[r2SCAN on r2SCAN+rVV10 geometries] bare TiN(100), intact adsorbed CH2F2, coverage 0.86 per nm²: work function after adsorption = 2.15 eV
[r2SCAN on r2SCAN+rVV10 geometries] clean Cu(100), intact adsorbed iPrOH, surface coverage 0.99 nm⁻²: work function after adsorption = 3.54 eV